compound	space group	functional	heat of formation [eV/atom]
NaBi(IO3)4	P1	GGA-PBE	-0.57
KBe4SbO7	P3m1	r²SCAN	-2.43
orthorhombic ordered Ta0.5Nb0.5B	Pmmn	GGA-PBE	-0.81
rhombohedral ordered Sc0.5Al0.5N	R-3m	GGA-PBE	-1.46
cubic K4MgTe3O12	Im-3m	r²SCAN	-1.57
monoclinic LuCu2ScS4	Pm	r²SCAN	-1.52
CsGdCl4	P-1	r²SCAN	-2.54
monoclinic KBiO2	Pm	rev-vdW-DF2	-1.42
orthorhombic La3Ni2Zn6	Immm	GGA-PBE	-0.33
triclinic Mg2P2O7·2H2O	P1	r²SCAN	-2.13
monoclinic Ra2AcBiO6	C2/m	r²SCANh	-2.49
HfTaN2	P63/mmc	r²SCAN	-1.35
trigonal Li2NbF6	P-31m	GGA-PBE	-2.99
orthorhombic BaSrPtH6	Pcca	r²SCAN	-0.66
orthorhombic LaGdSc2O6	Pmn2_1	GGA-PBE	-3.50
monoclinic NaMnH3	C2/m	r²SCAN	-0.15
rhombohedral Y3Fe2O3(BO3)3	R3	r²SCAN+U	-2.92
monoclinic Mn9O8F2	C2	r²SCAN+U	-2.09
tetragonal Y2Au2Sn	P4/mbm	r²SCAN	-0.92
hexagonal CsRbV2F6	P-6m2	r²SCAN	-3.03
rhombohedral CsTe2O6	R-3m	r²SCAN	-1.29
AlPuO2(OH)4·2H2O	C2	r²SCAN+rVV10	-1.73
trigonal Tl4V2O7	P-3m1	r²SCAN+U	-1.79
Be3P2	P42/nmc	r²SCAN	-0.33
tetragonal CaBeF4	I4_1/amd	PBE0	-3.79
LiBaP	P63/mmc	LAK	-1.06
tetragonal MgHf2Rh5B2	P4/mbm	GGA-PBE	-0.80
SrCuP	P63/mmc	HSE	-0.94
GdCuGe	P63/mmc	r²SCAN	-0.72
Li9Ir5Ga4	P-3m1	r²SCAN	-0.38
tetragonal RbClF4	I4/mcm	r²SCAN	-1.54
BaGe3P2S4	P1	r²SCAN+rVV10	-0.64